Computed values

At the GGA-PBEsol level, TiVSi$_{4}$ (F222, #22) (+3% biaxial strain in the (001) plane) shows a mean atomic volume of 13.7 Å³ per atom.
At the SG4 level, Sb$_{3}$Te$_{4}$ (P6$_{3}$/m, #176) shows a mean atomic volume of 30.5 Å³ per atom.